HSE06 ΔSCF on r2SCAN+rVV10 geometries gives a surface Y atom (bonded to 5 O, and to O of the adsorbate; 1.5 Å below the adsorbate-free surface's top heavy atom; one of 3 alike) beside the adsorbed product of the step OH* + MeSO3H → O3SMe* + H2O on Y2O3(111) (bixbyite, hydroxylated, bridging OH: 3.1 nm⁻²) (coverage 0.52 per nm²) (remark: its lab check passed, but had no case like this; the product may have lower forms; less sure for a transition metal in a compound) an EB(Y 3d5/2) − EB(substrate Y 3d5/2) of 0.23 eV.